Crystal, Case, Method, Remark, Result
amorphous Al2O3 with 7.2 OH per 100 Å² of surface, "reaction [C2H5O]* + Ru(tmm)(CO)3 → [C2H5O]Ru(tmm)(CO)2* + CO (Ru(tmm)(CO)3 = tricarbonyl(trimethylenemethane)ruthenium) at a full inhibitor layer of ethanol (bound by EtOH + OH* → C2H5O* + H2O; 5.4 per nm²), surface cell area 1.11 nm²", HSE06-D3(BJ)//r²SCAN+rVV10, not checked against measurements; one patch of a glass that a learned potential made; the slab has a lower form, transition-state energy (relative to the separated reactants) 1.62 eV; activation barrier (from the adsorbed state) 2.16 eV; reaction energy (from the separated reactants to the adsorbed products) 1.57 eV; reaction energy (from the separated reactants to the separated products) 1.59 eV
amorphous HfO2 with 6.7 OH per 100 Å² of surface, "reaction O-H* + Hf(NMe2)4 → O-Hf(NMe2)3* + HNMe2 (Hf(NMe2)4 = tetrakis(dimethylamido)hafnium) at a full inhibitor layer of trichloro(propyl)silane (bound by Si(nPr)Cl3 + H* → SiC3H7Cl2* + HCl; 2.5 per nm²), surface cell area 1.19 nm²", rev-vdW-DF2//r²SCAN+rVV10, "not checked against measurements; a higher saddle may lie on the way; a surface atom is drawn up, over an unknown barrier; an unconfirmed saddle; one patch of a glass that a learned potential made", "transition-state energy (relative to the separated reactants) 1.21 eV; activation barrier (from the adsorbed state) 1.97 eV; shift of the transition-state energy by the inhibitor (inhibited less uninhibited surface, each at its best site) 2.88 eV"
non-crystalline Al3O3N, "reaction Al-N + H2O → Al-OH + H-N of one molecule with one Al-N bond, Al–N 1.82 Å, one bond taken as typical, target Al linked to 2 O and 2 N, outgoing N linked to 4 Al at 106°/115°/127° to the bond", rev-vdW-DF2 on r²SCAN+rVV10 geometries, "barely checked against measurements; a learned potential made the glass; other bonds change too; probably about 0.2 eV too low, to judge by coupled cluster on molecules; the search is unsure in glasses with a metal; the attacked bond doesn't fully break", transition-state energy (relative to the free gas and the empty glass) 1.96 eV
phosphosilicate glass with one P to eight Si (modelled as Si32P4O74), "reaction P-O + H2 → P-H + H-O of one molecule with one P-O bond, mean over 3 typical bonds", rev-vdW-DF2 on r²SCAN+rVV10 geometries, "barely checked against measurements; the glass is a bond-switching model; probably about 0.2 eV too low, to judge by coupled cluster on molecules; the H passes by way of another atom; at some sites a higher saddle may lie on the way", transition-state energy (relative to the free gas and the empty glass) 2.27 eV; activation barrier (from the molecule's lowest state beside the bond) 2.26 eV
organosilicate glass (SiCOH) with two methyl groups to three Si (modelled as Si27C18O45H54), "reaction Si-O + HBr → Si-Br + H-O of one molecule with one Si-O bond, mean over 3 typical bonds", rev-vdW-DF2 on r²SCAN+rVV10 geometries, "barely checked against measurements; the glass is a bond-switching model; probably about 0.2 eV too low, to judge by coupled cluster on molecules", transition-state energy (relative to the free gas and the empty glass) 1.21 eV; activation barrier (from the molecule's lowest state beside the bond) 1.53 eV
bare Cu(111) slab, "reaction [C4H9S]* + HfI4 → I* + [C4H9S]HfI3 at a full inhibitor layer of butanethiol (bound by BuSH → C4H9S* + ½ H2; 6.1 per nm²), surface cell area 1.48 nm²", optB88-vdW//r²SCAN+rVV10, "not checked against measurements; a higher saddle may lie on the way; a surface atom is drawn up, over an unknown barrier; an inhibitor lifts off the surface, over an unknown barrier; includes a rearrangement of the surface; the top may be a constrained point on the way into the layer", transition-state energy (relative to the separated reactants) 1.33 eV
bare Mo(110) slab, "reaction MoCp2H2 → MoH(C5H5)2* + H* (MoCp2H2 = bis(cyclopentadienyl)dihydridomolybdenum) at a full inhibitor layer of acetic acid (bound by AcOH → C2H3O* + O* + ½ H2; 3.9 per nm²), less one molecule per cell,, surface cell area 1.54 nm²", r²SCAN+rVV10, "not checked against measurements; a higher saddle may lie on the way; an unconfirmed saddle; the inhibitors move aside, over an unknown barrier", "transition-state energy (relative to the separated reactants) -0.55 eV; activation barrier (from the adsorbed state) 0.64 eV; shift of the transition-state energy by the inhibitor (inhibited less uninhibited surface, each at its best site) 2.72 eV"
BPSG with an atomic ratio B:P:Si = 3:2:14 (modeled as Si28B6P4O75), "reaction P=O + H2O → P(OH)-OH of one molecule with one P=O bond, at one 1.45 Å bond picked as typical, with the attacked P bonded to O at 1.45, O at 1.57, O at 1.57 and O at 1.58 Å, and the double bond's O to P at 1.45 Å, the 2nd of 2 such", rev-vdW-DF2 on r²SCAN+rVV10 geometries, "barely checked against measurements; the glass is a bond-switching model; probably about 0.2 eV too low, to judge by coupled cluster on molecules", transition-state energy (relative to the free gas and the empty glass) 0.87 eV; activation barrier (from the molecule's lowest state beside the bond) 1.58 eV
bare Co(0001) slab, "reaction Ru(EtCp)2 → C14H17Ru* + H* (by C-H scission; Ru(EtCp)2 = bis(ethylcyclopentadienyl)ruthenium) at a full inhibitor layer of 3-hexyne (bound by hexyne → C6H9* + ½ H2; 3.4 per nm²), surface cell area 1.47 nm²", optB88-vdW//r²SCAN+rVV10, not checked against measurements; a higher saddle may lie on the way; an unconfirmed saddle, "transition-state energy (relative to the separated reactants) 1.26 eV; activation barrier (from the adsorbed state) 2.16 eV; shift of the transition-state energy by the inhibitor (inhibited less uninhibited surface, each at its best site) 1.70 eV"
amorphous SiO2 with 4.1 OH per 100 Å² of surface, "reaction O-[C4H12NSi]* + Hf(MeCp)2Me2 → O-Hf(MeCp)2Me* + [C4H12NSi]Me (Hf(MeCp)2Me2 = dimethylbis(methylcyclopentadienyl)hafnium) at a full inhibitor layer of bis(dimethylamino)dimethylsilane (bound by SiMe2(NMe2)2 + H* → SiC4H12N* + C2H7N; 2.1 per nm²), surface cell area 1.45 nm²", HSE06-D3(BJ)//r²SCAN+rVV10, "not checked against measurements; a higher saddle may lie on the way; from a constrained structure, not a true saddle; one patch of a glass that a learned potential made; the slab has a lower form", transition-state energy (relative to the separated reactants) 1.83 eV; activation barrier (from the adsorbed state) 2.80 eV
Si44N62H26 model of a-SiN:H with 20% hydrogen content, "reaction Si-H + NH3 → Si-NH2 + H2 of one molecule with one Si-H bond, at one 1.48 Å bond selected for a low transition-state energy, attacked Si coordinated by H (1.48 Å) and three N (1.78, 1.81 and 1.82 Å), leaving H by 1 Si", rev-vdW-DF2 on r²SCAN+rVV10 geometries, "barely checked against measurements; the glass is a bond-switching model; probably about 0.2 eV too low, to judge by coupled cluster on molecules", transition-state energy (relative to the free gas and the empty glass) 0.78 eV; activation barrier (from the molecule's lowest state beside the bond) 1.42 eV
hydrogenated amorphous silicon carbide (SiC:H) with 42% H (modelled as Si40C44H60), "reaction Si-CH3 + HF → Si-F + CH4 of one molecule with one Si-CH3 bond, at one 1.85 Å bond picked for a low transition state, with the attacked Si bonded to 4 C, and the leaving C to 3 H and 1 Si at angles of 105°, 111° and 116° to the bond", rev-vdW-DF2 on r²SCAN+rVV10 geometries, "barely checked against measurements; the glass is a bond-switching model; probably about 0.2 eV too low, to judge by coupled cluster on molecules", transition-state energy (relative to the free gas and the empty glass) 1.08 eV; activation barrier (from the molecule's lowest state beside the bond) 1.50 eV
bare Ru(0001) slab, "reaction Hf(NMe2)4 → C8H23HfN4* + H* (by C-H scission; Hf(NMe2)4 = tetrakis(dimethylamido)hafnium) at a full inhibitor layer of pyridine (bound by pyridine → pyridine*; 2.5 per nm²), surface cell area 1.57 nm²", optB88-vdW//r²SCAN+rVV10, "not checked against measurements; an unconfirmed saddle; the inhibitors move aside, over an unknown barrier", "transition-state energy (relative to the separated reactants) -0.07 eV; activation barrier (from the adsorbed state) 0.98 eV; shift of the transition-state energy by the inhibitor (inhibited less uninhibited surface, each at its best site) 2.65 eV"
bare Pt(111) slab, "reaction Ru(tmm)(CO)3 → C7H5O3Ru* + H* (by C-H scission; Ru(tmm)(CO)3 = tricarbonyl(trimethylenemethane)ruthenium) at a full inhibitor layer of acetylacetone (enol) (bound by Hacac → C5H7O2* + ½ H2; 2.4 per nm²), surface cell area 1.67 nm²", r²SCAN+rVV10, not checked against measurements, "transition-state energy (relative to the separated reactants) 2.05 eV; activation barrier (from the adsorbed state) 2.73 eV; shift of the transition-state energy by the inhibitor (inhibited less uninhibited surface, each at its best site) 5.08 eV; reaction energy (from the separated reactants to the adsorbed products) 1.14 eV"
AlN(0001) with 75% of the surface Al atoms bearing NH2 and 25% bearing NH3, "reaction N-H* + Mo(NtBu)2(NMe2)2 → N-Mo(NtBu)2(NMe2)* + HNMe2 (Mo(NtBu)2(NMe2)2 = bis(tert-butylimido)bis(dimethylamido)molybdenum), surface cell area 1.00 nm²", r²SCAN+rVV10, this method missed its lab check on barriers; a lower path may exist; the polar slab has an unscreened field, transition-state energy (relative to the separated reactants) 0.24 eV
bare W(110) slab, "reaction MoCl5 → MoCl4* + Cl* at a full inhibitor layer of trimethoxy(phenyl)silane (bound by SiPh(OMe)3 → SiC9H13O3* + ½ H2; 1.3 per nm²), less one molecule per cell,, surface cell area 1.48 nm²", rev-vdW-DF2//r²SCAN+rVV10, not checked against measurements; an unconfirmed saddle, "transition-state energy (relative to the separated reactants) -6.15 eV; activation barrier (from the adsorbed state) 0.11 eV; shift of the transition-state energy by the inhibitor (inhibited less uninhibited surface, each at its best site) -0.01 eV"